First-principles data

compound	symmetry	case	theory	remark	surface formation energy [J/m2]
tetragonal ScTi2Co3(001)	P4/mmm, tetragonal	-	r2SCAN	-	2.18
monoclinic Lu6Ge4O17(001)	P2/c, monoclinic	-	r2SCAN	-	1.33
Ca5Al6O14	Cmc21	(001) surface	r2SCAN	may be polar	1.46
orthorhombic SmPtGe2(105)	Immm, orthorhombic	-	r2SCAN	-	1.03
tetragonal LuNi4As2(210)	P42/mnm, tetragonal	spin-restricted	r2SCAN	-	1.59
P4O7Se	P21/c	(11-1) surface	r2SCAN+rVV10	-	0.13
Mn2CoIn	Imm2	(101) surface	r2SCAN	-	1.45
monoclinic P(021)	C2/m, monoclinic	-	r2SCAN+rVV10	-	0.15
tetragonal Zr4TaAl3(210)	I4/mcm, tetragonal	-	r2SCAN	-	1.94
MnSiB	P21/m	(101) surface	r2SCAN	-	2.25
rhombohedral CoF3(01-12)	R-3c, rhombohedral	-	r2SCAN	may be polar	0.74
monoclinic V5Pt(11-1)	C2/m, monoclinic	-	r2SCAN	-	2.94
orthorhombic ZrMoN2(012)	Pnma, orthorhombic	-	r2SCAN	-	2.17
hexagonal HfCuGa(10-12)	P63/mmc, hexagonal	-	r2SCAN	-	1.68
Fe8Co2Cu	C2/m	(40-3) surface	r2SCAN	-	2.45
tetragonal AgCuZnGeTe4(211)	I-4, tetragonal	-	r2SCAN+rVV10	-	0.51